First-principles data

## wurtzite-derived ZnSiN2
r2SCAN results
mean Bader basin volume (Zn): 10.1 Å³
mean Bader basin volume (Si): 3.2 Å³
mean Bader basin volume (N): 13.9 Å³

## VAu2Cs2Te4 (space group C222)
r2SCAN+rVV10 results
magnetisation: 0.038 T
spin polarisation at Fermi level: 100 %

## GaCdCl3 (space group Pnma)
r2SCAN+rVV10 results
nearest neighbours (Cd–Cl): 2.57 Å
nearest neighbours (Ga–Cl): 2.78 Å

## CuCoBrCl3 (space group P1)
r2SCAN+U+rVV10 results
effective density of valence states at 300 K: 1.3e+20 per cm³
distance to the next valence band of its spin: 0.18 eV
distance to the valence top of the other spin: 0.06 eV

## La3SbS2 (space group Immm)
r2SCAN+rVV10 results
elastic constant (C11): 127 GPa
elastic constant (C12): 20.9 GPa
elastic constant (C13): 75.9 GPa
elastic constant (C22): 173 GPa
elastic constant (C23): 20.2 GPa
elastic constant (C33): 126 GPa

## SnMnNa2I6 (space group R3)
r2SCAN+U+rVV10 results
net magnetic moment: 0.00 μB/atom

## BiCrO3 (space group R3m)
r2SCAN+U results
formation energy: -1.83 eV/atom

## Pt8Al (space group I4/mmm)
r2SCAN results
bulk modulus: 262 GPa